trigonal Al<sub>3</sub>Cu<sub>2</sub> (P-3m1), Al-rich by 0.2 at.% | PBEsol + dilute-defect thermodynamics (remark: the same calculation in r2SCAN missed its lab check on diffusion in compounds; a lower path may exist) | Q<sub>eff</sub> for basal-plane diffusion via Cu vacancies at 300 °C, E<sub>f</sub> + E<sub>m</sub> 1.76 eV | Arrhenius activation energy of D<sub>⊥c</sub> for the Al antisite-vacancy pair at 300 °C, including defect formation and migration 2.21 eV | Arrhenius activation energy of D<sub>⊥c</sub> for the Cu antisite-vacancy pair at 300 °C, including defect formation and migration 1.53 eV | effective activation energy for divacancy-mediated diffusion in the basal plane at 300 °C (formation + migration) 1.23 eV